DFT results

amorphous In-Ga-Zn oxide (In:Ga:Zn = 1:4:1), O atom (bonded to 1 In and 2 Ga; 3.98 Å from the defect) at an O vacancy holding one H (charge -1; as H on metal; the missing O was bonded to 1 In and 3 Ga; nearest metals Ga at 1.8 Å, Ga at 2.0 Å, In at 2.5 Å, Ga at 2.5 Å and Ga at 3.1 Å) | r²SCAN (remark: such values missed their lab check; a learned potential made the glass; metals trap two of the electrons, and in HSE06 such forms are almost never as stable as charge +1) | quadrupole coupling C_Q of ¹⁷O 5.05 MHz | field-gradient asymmetry η 0.26
non-crystalline In–Ga–Zn oxide with [In]:[Ga]:[Zn] = 1:3:2, O atom (bonded to 1 In and 2 Ga; 2.88 Å from the defect) at an O vacancy (charge +2; the missing O was bonded to 3 Ga; nearest metals Ga at 1.9 Å, Ga at 2.1 Å, Ga at 2.4 Å, Ga at 3.3 Å and Ga at 3.3 Å) | HSE06 on r²SCAN geometries (remark: such values missed their lab check; a learned potential made the glass; includes a lasting rearrangement of the glass) | quadrupole coupling C_Q of ¹⁷O 4.90 MHz
non-crystalline In–Ga–Zn oxide with [In]:[Ga]:[Zn] = 2:1:3, O atom (bonded to 2 In and 2 Zn at 1.95 to 2.16 Å), pristine structure from quench run 4 | LAK on r²SCAN geometries (remark: such values missed their lab check; a learned potential made the glass) | quadrupole coupling C_Q of ¹⁷O -1.97 MHz
non-crystalline In–Ga–Zn oxide with [In]:[Ga]:[Zn] = 4:1:1, O atom (bonded to 3 In and 1 Zn; 2.82 Å from the defect) at an O vacancy with one H 4.2 Å away (charge -1; as H on metal; the missing O was bonded to 1 In and 2 Ga; the metals nearest to the vacant site are Zn at 1.7 Å, In at 1.8 Å, In at 2.3 Å, In at 2.4 Å and Ga at 3.5 Å) | HSE06 on r²SCAN geometries (remark: such values missed their lab check; a learned potential made the glass; metals trap two of the electrons, and in HSE06 such forms are almost never as stable as charge +1) | quadrupole coupling C_Q of ¹⁷O 4.12 MHz